{"formula": "pristine (100) surface of TiN", "case": "reaction Mo(CO)6 → Mo(CO)5* + CO* at a full inhibitor layer of ethanol (bound by EtOH → C2H5O* + ½ H2; 6.7 per nm²), less one molecule per cell,, 1.78 nm² cell, gas at 10 Pa", "xc": "transition-state theory on optB88-vdW//r2SCAN+rVV10", "remark": "not checked against measurements; a product has no bond to the surface, and might desorb; the product can fall back, so it assumes a further step that takes 1 s; with estimated vibrations", "log10 of the net rate per site in s⁻¹ at 150 °C, for this reaction in the absence of competing ones": -20.0, "log10 of the net rate per site in s⁻¹ at 250 °C, for this reaction in the absence of competing ones": -19.2, "log10 of the net rate per site in s⁻¹ at 350 °C, for this reaction in the absence of competing ones": -18.6}